We ran r2SCAN+rVV10 on the etch step (*Si)2(*SiF)Si• + CH3Cl(g) → (*Si)2(*SiF)SiCl + CH3(g) (the dangling bond taking Cl from CH3Cl) on Si(100)-(2×1), with one F on each dimer atom (1.18 nm² cell) (remark: its k-points omit Γ, so the gap may be too wide) and found that its E_LUMO of the reacted slab (E_vac = 0, any gas product removed) is -5.24 eV.
We ran HSE06-D3(BJ)//r2SCAN+rVV10 on the etch step (*O)Si(OH)3 + H2O(g) → *OH + Si(OH)4(g) (H2O breaking the last Si-O back bond, with a neighbouring group of the surface as the proton's relay; once the site has reacted with 2 H2O) on α-cristobalite SiO2(101) at a single-silanol coverage of 4.9 groups/nm² (computational cell spanning 1.63 nm² in the surface plane) and found that its E_LUMO of the reacted slab (E_vac = 0, any gas product removed) is -1.26 eV.